Calculated properties

Rh at the Σ13 (510)[001] STGB in bcc Mo, substituting on the most compressed Mo site, one solute atom per 0.76 nm²; DFT-r2SCAN (remark: this method missed its lab check); energy change on moving the solute from a substitutional site in bulk Mo to the segregation site -0.48 eV